Simulation summary

Ga4Al3NP6 (space group R3m) | PET-MAD-S 1.6 (machine-learned potential) | lowest optical phonon at the zone centre (negative if imaginary): 45.89 cm⁻¹
Cd5SnS5Te (space group P3m1) | MACE-MPA-0 (machine-learned potential) | lowest optical phonon at the zone centre (negative if imaginary): 13.32 cm⁻¹
K3RbCdAs2 (space group R3m) | r2SCAN+D3(BJ)-ATM | lowest optical phonon at the zone centre (negative if imaginary): 36.01 cm⁻¹
NbRuRhCu (space group Pmmm), cell parameters taken from NbRuNiCu | r²SCAN | lowest optical phonon at the zone centre (negative if imaginary): 163.1 cm⁻¹ | electron-phonon coupling constant λ: 0.383 | electrons' mean free path at 300 K: 4.670 nm
AlSiCN (space group P3m1), external pressure of 4 GPa | PBEsol | lowest optical phonon at the zone centre (negative if imaginary): 241.8 cm⁻¹ | mean lattice thermal conductivity at 300 K: 321.4 W/(m K) | lattice thermal conductivity across the c axis at 300 K: 358.5 W/(m K) | lattice thermal conductivity along the c axis at 300 K: 247.1 W/(m K) | mean lattice thermal conductivity at 300 K with a single isotope of each element: 332.4 W/(m K)
Ag2Cu2TiTe4 (space group I-42m), (001) plane strained biaxially by +1.5%, remaining dimensions unchanged | r²SCAN | lowest optical phonon at the zone centre (negative if imaginary): 44.13 cm⁻¹
Nb2V3Fe (space group R-3m), +3% (0001) biaxial strain | r²SCAN | lowest optical phonon at the zone centre (negative if imaginary): 118.3 cm⁻¹
Rh3AsP (space group I2_12_12_1) | r²SCAN | lowest optical phonon at the zone centre (negative if imaginary): -35.06 cm⁻¹
KAlSiO4 (space group I-4), (110) plane strained biaxially by +3.6%, remaining dimensions unchanged | r²SCAN | lowest optical phonon at the zone centre (negative if imaginary): 53.20 cm⁻¹ | mean electronic relative permittivity: 2.210 | long-wavelength refractive index (mean over directions): 1.487 [lab value: unstrained KAlSiO4 (kaliophilite): refractive index 1.532 (at 589 nm, single tabulated index)]
Au3Zn (space group P4/mmm) | BEEF-vdW | lowest optical phonon at the zone centre (negative if imaginary): 55.68 cm⁻¹
SrMgSb (space group I4/mmm), external pressure of 8 GPa | PBEsol | lowest optical phonon at the zone centre (negative if imaginary): 71.62 cm⁻¹
ZrAuGa (space group F-43m) | PBEsol | lowest optical phonon at the zone centre (negative if imaginary): 167.2 cm⁻¹ | birefringence (extraordinary less ordinary index): 0.000
H5NBr2 (space group Imm2), external pressure of 6 GPa | PET-OMAD-S+D3(BJ) (machine-learned potential) | lowest optical phonon at the zone centre (negative if imaginary): 83.46 cm⁻¹
HfTiAu (space group P4/nmm) | MACE-MPA-0 (machine-learned potential) | lowest optical phonon at the zone centre (negative if imaginary): 62.93 cm⁻¹
ZnAl2SeTe3 (space group P1), uniaxial strain ε = -0.75% along [001] | r²SCAN | lowest optical phonon at the zone centre (negative if imaginary): 66.09 cm⁻¹ | mean electronic relative permittivity: 6.905 | long-wavelength refractive index (mean over directions): 2.628
ZnWSe4 (space group C2/c), external pressure of 1.5 GPa | rVV10 | lowest optical phonon at the zone centre (negative if imaginary): 26.65 cm⁻¹